Computed values

Formula & Case & Method & Remark & Stable defect charge at EF − EV = 0, with EV that of a-InGaZnO4 [e] & Stable charge state at the CBM of amorphous InGaZnO4 [e] \\
\hline
an O vacancy near the interface of amorphous SiO2 on amorphous InGaZnO4 (model 2) & 0.5 Å into the amorphous SiO2 from interface 2 & HISS & one site in one model; shallow levels aren't counted; includes a wider rearrangement of the stack & 2 & 0.00 \\
an O vacancy with 2 N in place of 2 O beside it near the interface of amorphous Al2O3 on amorphous InGaZnO4 & 1.5 Å into the amorphous InGaZnO4 from interface 1 & r2SCAN meta-GGA & one site in one model; shallow levels aren't counted & 3 & 0.00 \\